Computed values

* initially bare W(110), then modified (added Cl: 4.7 per nm²), recoil ejection of WCl2 from the surface, kick along the outward normal to the group WCl2 as a whole with ligands that it shared with its neighbours, which has 10 W-W and 4 Cl-W bonds to the surface and whose W lies 1.83 Å below the highest atom, 0.85 nm² cell at 0 K: r2SCAN+rVV10 on r2SCAN geometries (remark: the same calculation in r2SCAN missed its lab check on differences between elements' cohesive energies) single-point removal energy of neutral WCl2 with no geometry optimization 12.98 eV
* Cl-for-OH exchanged (3.4 nm⁻²) reconstructed amorphous InGaZnO4 with OH, recoil ejection of InCl from the surface, InCl with 4 In-O bonds to the surface given a translational kick straight out along the normal, its In starting 1.89 Å under the highest atom, in a 1.16 nm² cell at 0 K: r2SCAN (remark: not checked against measurements; a learned potential made the glass) single-point removal energy of neutral InCl with no geometry optimization 8.07 eV
* clean Si(100)-p(2×2) buckled-dimer surface after addition of 0.8 HBr per nm², recoil ejection of H from the surface, momentum imparted along the outward normal to H lying 0.63 Å below the uppermost atom and held to the surface by 1 H-Si bond, 1.18 nm² surface cell at 0 K: r2SCAN+rVV10 on r2SCAN geometries (remark: the same calculation in r2SCAN missed its lab check on differences between elements' cohesive energies) energy cost of removing a neutral hydrogen atom with all atomic positions fixed 3.50 eV
* initially bare Ge(100), with buckled dimers (p(2×2)), then modified (added F: 3.1 per nm²), recoil ejection of F from the surface, kick along the outward normal to the F atom, which has 1 F-Ge bond to the surface and is outermost, 1.28 nm² cell at 0 K: r2SCAN+rVV10 on r2SCAN geometries (remark: the same calculation in r2SCAN missed its lab check on differences between elements' cohesive energies) energy cost of removing a neutral fluorine atom with all atomic positions fixed 4.78 eV
* hydroxylated wurtzite ZnO(0001), with 5.6 bridging OH per nm², recoil ejection of OH from the surface, OH with 3 O-Zn bonds to the surface given a translational kick straight out along the normal, its O starting 0.96 Å under the highest atom, in a 1.08 nm² cell at 0 K: PBEsol on r2SCAN geometries (remark: not checked against measurements; not converged with the k-mesh) single-point removal energy of neutral OH with no geometry optimization 4.23 eV
* HBr-dosed clean amorphous HfO2, 5.0 HBr/nm², recoil ejection of H2O from the surface, whole H2O group kicked along the outward surface normal, 1 O–Hf bond to the surface, group's O atom 3.60 Å below the topmost atom, 1.19 nm² cell, 0 K: HSE06 on r2SCAN geometries (remark: not checked against measurements; a learned potential made the glass) single-point removal energy of neutral H2O with no geometry optimization 1.33 eV
* amorphous Si2N2O with 1.7 NH2, 3.4 OH and 3.4 NH per nm², recoil ejection of H from the surface, kick along the outward normal to the H atom, which has 1 H-O bond to the surface and lies 1.06 Å below the highest atom, 1.18 nm² cell at 0 K: r2SCAN (remark: not checked against measurements; a learned potential made the glass) energy cost of removing a neutral hydrogen atom with all atomic positions fixed 5.34 eV
* F/Mo(110) at a coverage of 1.2 atoms/nm², recoil ejection of MoF from the surface, kick along the outward normal to the group MoF as a whole with ligands that it shared with its neighbours, which has 10 Mo-Mo and 2 F-Mo bonds to the surface and whose Mo lies 1.48 Å below the highest atom, 0.84 nm² cell at 0 K: PBEsol on r2SCAN geometries (remark: the same calculation in r2SCAN missed its lab check on differences between elements' cohesive energies) single-point removal energy of neutral MoF with no geometry optimization 10.05 eV